Computed values

Formula & Case & Method & Remark & Gain of s electrons in the atom's sphere (relative to the same atom without the defect) \\
\hline
amorphous In-Zn-O with In:Zn = 1:2 & In atom (with a share of the trapped electrons; neighbours O at 2.14, 2.15 and 2.17 Å; nearest metal Zn at 2.63 Å; 1.3 Å from the defect) at an O vacancy (charge 0; the missing O was bonded to 1 In and 3 Zn; nearest metals In at 1.3 Å, Zn at 1.7 Å, Zn at 2.4 Å, Zn at 2.6 Å and Zn at 3.5 Å) & r2SCAN & a learned potential made the glass & 0.18 \\